Computed values

## MgCd4Se4Te (Imm2, orthorhombic)
r2SCAN results
remark: doubtful
hole effective mass mh* harmonically averaged over directions: 0.330 m_0

## Ta5W (Cmmm)
r2SCAN results
average volume per atom: 18 Å³ per atom

## Ga2Zr3Sc (P-4m2, tetragonal)
PBEsol results
remark: without LO-TO splitting
highest Γ-point phonon frequency: 257 cm-1

## Al4BP5 (I-4m2, tetragonal)
r2SCAN results
average volume per atom: 19 Å³ per atom